Q: What does r²SCAN+rVV10 give for a polar o-phase (Pca21) Hf0.5Zr0.5O2 (011) film with 8 layers of metal ions and vacuum on both sides (polar axis c, Hf and Zr in alternate planes, at -3% biaxial strain, with 1 × (OH⁻ added on the positive face and H⁺ added on the negative face) per 35 Å² cell) (remark: not checked against measurements)?
A: The effective coordination number in cation layer 7 (counted from the polarization's positive face) is 7.3 and the effective coordination number in cation layer 8 (counted from the polarization's positive face) is 5.7.

Task: estimate the r²SCAN+rVV10 result for a polar o-phase (Pca21) ZrO2 (101) film with 10 layers of metal ions and vacuum on both sides (bulk polarization along c, pristine surfaces, named by the polarization of the unrelaxed slab) (remark: not checked against measurements; the film left that phase as it relaxed, and what it became depends on the search).
Answer: effective coordination number in cation layer 7 (counted from the polarization's positive face) 6.8, effective coordination number in cation layer 8 (counted from the polarization's positive face) 6.8, effective coordination number in cation layer 9 (counted from the polarization's positive face) 6.6 and effective coordination number in cation layer 10 (counted from the polarization's positive face) 5.2

Task: estimate the r²SCAN+rVV10 result for a polar o-phase (Pca21) HfO2 (011) film with 8 layers of metal ions and vacuum on both sides (polar axis along c, 1×2 cell, F⁻ adsorption on the positive face and F-for-O substitution on the negative face, 3 of each per 74 Å² cell) (remark: not checked against measurements; it may have no barrier to the lower form; only metastable).
Answer: effective coordination number in cation layer 7 (counted from the polarization's positive face) 6.5 and effective coordination number in cation layer 8 (counted from the polarization's positive face) 5.3